[RPBE//rev-vdW-DF2] Al(N(CH3)2) adsorbed on Al/Rh-terminated RhAl(110) precovered with 4.0 Cl per nm², periodic surface cell of 1.01 square nanometres (remark: the same calculation in rev-vdW-DF2 missed its lab check on clean surfaces): formation energy relative to Al(s), CH4(g), NH3(g) and H2(g) = 0.90 eV, shift in adsorption energy vs. the clean surface (positive if weaker) = 0.14 eV
[HISS] an O vacancy near the interface of amorphous Al2O3 on β-Ga2O3(-201), 5.0 Å into the amorphous Al2O3 from interface 1, at a site bonded to 3 Al, Fermi level at the VBM of β-Ga2O3, against O2 molecules (remark: one site in one model; a lower structure may be missing; not checked against measurements): defect formation energy in charge state +2 = -3.87 eV
[r²SCAN+rVV10//rev-vdW-DF2] CH3C(C)CH3 adsorbed on the Al/Ru termination of RuAl(110) (remark: the same calculation in rev-vdW-DF2 missed its lab check; the slab's lower magnetic state isn't used): E_f (vs. CH4(g), H2(g)) = 2.97 eV
[rev-vdW-DF2] adsorbed CH3N(CH)CH2CH2N(CH3)CH3 on Al-terminated Ni2Al3(10-11) (remark: this method missed its lab check): ΔE_f (vs. CH4(g), NH3(g), H2(g)) = 4.52 eV
[HSE06 (relaxed in HSE06)] O_i defect in amorphous In-Zn oxide, cation ratio In:Zn = 1:3, site hosting a peroxide (O–O) dimer at q = 0, O neighbours Zn at 1.98, 2.00 Å, partner O neighbours Zn at 1.99 Å and In at 2.14 Å, n-type limit with E_F at the CBM, O chemical potential from ½O2 (remark: a learned potential made the glass; not checked against measurements, and a related check on crystals missed; one site in one model; includes a lasting rearrangement of the glass): formation energy in charge state -1 = 0.75 eV, formation energy in charge state -2 = -0.32 eV
[r²SCAN+rVV10//rev-vdW-DF2] HCO* on Mo(321) with C5H5 preadsorbed at 2.4 nm⁻², periodic surface cell of 1.67 square nanometres (remark: the same calculation in rev-vdW-DF2 missed its lab check on clean surfaces; the layer rearranges into a lower form than its reference): ΔE_f (vs. CH4(g), H2O(g), H2(g)) = 0.37 eV
[HISS] near-interfacial O_i defect in the a-Al2O3/single-layer MoS2 heterostructure, 5.5 Å into the amorphous Al2O3 from interface 1, bonded to 2 Al + 1 O at charge +1, bonded to 3 Al at charge -2, Fermi level at the VBM of monolayer MoS2, against O2 molecules (remark: one site in one model; not converged with the cell's size; its depth differs with its charge; not checked against measurements): defect formation energy in charge state -2 = 2.76 eV
[r²SCAN+rVV10//rev-vdW-DF2] SiH3SiH2SiH2 adsorbed on (111)-oriented, Ni/Si-terminated NiSi after predeposition of 7.8 Ni atoms per nm², periodic surface cell of 1.16 square nanometres (remark: the same calculation in rev-vdW-DF2 missed its lab check on clean surfaces; an adsorbate has partly split; an adsorbed state may be short-lived): E_f (vs. SiH4(g), H2(g)) = -4.62 eV, shift in adsorption energy vs. the clean surface (positive if weaker) = -3.46 eV
[r²SCAN] oxygen at an interstitial site near the junction of orthorhombic-phase Hf0.5Zr0.5O2(100) and amorphous SiO2, 0.8 Å into the amorphous SiO2 from interface 2, bonded to 1 O + 1 Si at charge +2, bonded to 1 Hf + 2 Si at charge -2, Fermi level at the VBM of orthorhombic Hf0.5Zr0.5O2, against O2 molecules (remark: one site in one model; includes a wider rearrangement of the stack; its rebonding leaves an atom further out short of a bond; not checked against measurements): defect formation energy in charge state +2 = -0.82 eV
[HISS] vacant oxygen site near the boundary between amorphous SiO2 and the (010) face of β-phase Ga2O3, 3.1 Å into the amorphous SiO2 from interface 1, at a site bonded to 2 Si, Fermi level at the VBM of β-Ga2O3, against O2 molecules (remark: one site in one model; a nearby site is lower; a lower state of another sort isn't counted; not checked against measurements): defect formation energy in charge state +2 = -0.01 eV, defect formation energy in charge state +1 = 3.77 eV
[r²SCAN+rVV10//rev-vdW-DF2] adsorbed CH on the mixed Ru/Si-terminated (110) surface of CsCl-type RuSi with a precoverage of 14.4 Si atoms per nm², periodic surface cell of 0.97 square nanometres (remark: the same calculation in rev-vdW-DF2 missed its lab check on clean surfaces; the surface itself rearranges; an adsorbed state may be short-lived): E_f (vs. CH4(g), H2(g)) = 0.66 eV, shift in adsorption energy vs. the clean surface (positive if weaker) = -1.03 eV
[r²SCAN+rVV10//rev-vdW-DF2] Zr(cyclo[C(CH2)CHCHCHCH])(MeCp) adsorbed on Al-terminated D023-ZrAl3(110) (remark: the same calculation in rev-vdW-DF2 missed its lab check): ΔE_f (vs. Zr(s), CH4(g), H2(g)) = 11.76 eV
[rev-vdW-DF2] CHOH on Ru(10-15) + 2.4 Me-amd/nm² precoverage, 1.69 nm² cell, Me-amd: N,N'-dimethylacetamidinate (remark: this method missed its lab check on clean surfaces): ΔE_f (vs. CH4(g), H2O(g), H2(g)) = 0.97 eV
[HSE06] Ga at the Si site near the Si3N4-on-GaN polar-face interfaces, 5.0 Å into the amorphous Si3N4 from interface 2, the N face, (000-1), of GaN against Si3N4, at a site bonded to 4 N, Fermi level at the VBM of GaN, against α-Ga and Si (remark: one site in one model; a hybrid's energy for a metal is a doubtful reference; not checked against measurements): defect formation energy in charge state +1 = 0.10 eV, defect formation energy in charge state 0 = 2.08 eV, defect formation energy in charge state -1 = 4.23 eV
[HSE06] V_Si near the interface of HfO2/SiO2 on Si(110), d = 2.8 Å into Si, interface 1, upper Si (110)/SiO2, 4 Si neighbours bonded to the site, E_F = VBM(Si), referenced to Si (remark: one site in one model; not checked against measurements): defect formation energy in charge state 0 = 2.35 eV, defect formation energy in charge state -1 = 3.78 eV, defect formation energy in charge state -2 = 4.95 eV
[rev-vdW-DF2] SiH3SiHSiH3/HfSi(210) (Si termination, lattice parameters b < c < a) (remark: this method missed its lab check): E_f (vs. SiH4(g), H2(g)) = -2.21 eV
[HSE06] oxygen vacancy (V_O) close to the interface between amorphous ZrO2 and amorphous Al2O3, 1.9 Å from interface 1 in a-Al2O3, coordinated by 3 Al, E_F at the a-ZrO2 VBM, chemical potential referenced to O2 molecules (remark: one site in one model; includes a wider rearrangement of the stack; not checked against measurements): defect formation energy in charge state +1 = 3.23 eV
[r²SCAN] germanium vacancy (V_Ge) near the interface of SiO2 with (001)-oriented Si0.5Ge0.5 biaxially strained to match silicon, 6.2 Å into the Si0.5Ge0.5 from interface 2, site bonded to 2 Ge + 2 Si, E_F at the Si0.5Ge0.5 VBM, vs. Ge (remark: one site in one model; not converged with the cell's size; not checked against measurements): defect formation energy in charge state +1 = 3.57 eV, defect formation energy in charge state -1 = 3.15 eV, defect formation energy in charge state -2 = 3.44 eV
[DD-PBE0] interstitial oxygen in amorphous indium gallium zinc oxide (In:Ga:Zn = 2:3:1), where, in charge state 0, a peroxide bond joins an O bound to Ga (1.97 Å) and In (2.33, 2.57 Å) with an O bound to In (2.28, 2.43 Å), E_F at the conduction band bottom, referenced to half the energy of O2 (remark: a learned potential made the glass; not checked against measurements, and a related check on crystals missed; a single hole may be bound too weakly; one site in one model): formation energy in charge state -1 = -0.43 eV
[HISS] Ge_Si near the a-SiO2/a-InGaZnO4 interface, 0.2 Å into the amorphous SiO2 from interface 2, at a site bonded to 4 O, Fermi level at the VBM of amorphous InGaZnO4, against Ge and Si (remark: one site in one model; not checked against measurements): defect formation energy in charge state 0 = 3.70 eV
[r²SCAN+rVV10//rev-vdW-DF2] cyclo[C(CH2CH3)(O)CHCHCHCH] adsorbed on Ir(100) (remark: the same calculation in rev-vdW-DF2 missed its lab check): ΔE_f (vs. CH4(g), H2O(g), H2(g)) = 5.39 eV
[HSE06] interstitial C near the interface of Al2O3 on 4H-SiC(0001), 3.1 Å into the amorphous Al2O3 from interface 1, the Si face, (0001), of 4H-SiC against Al2O3, bonded to 1 Al + 2 O at charge +2, bonded to 4 Al at charge -4, Fermi level at the VBM of 4H-SiC, against graphite (remark: one site in one model; not checked against measurements): defect formation energy in charge state 0 = 4.01 eV, defect formation energy in charge state -1 = 5.86 eV
[RPBE//rev-vdW-DF2] Al(C2H5)Cp adsorbed on Al/Cu-terminated θ-CuAl2(101) (remark: the same calculation in rev-vdW-DF2 missed its lab check): ΔE_f (vs. Al(s), CH4(g), H2(g)) = 8.09 eV
[HSE06 (relaxed in HSE06)] N_O defect in a-Ga-Zn-O (Ga/Zn = 5/1), for E_F at the conduction band minimum and ½N2 and ½O2 reservoirs, at the oxygen site formerly bound to gallium at 1.84, 1.88 and 1.90 Å (remark: a learned potential made the glass; not checked against measurements, and a related check on crystals missed; one site in one model): formation energy in charge state +1 = 6.46 eV, formation energy in charge state 0 = 4.48 eV, formation energy in charge state -1 = 3.05 eV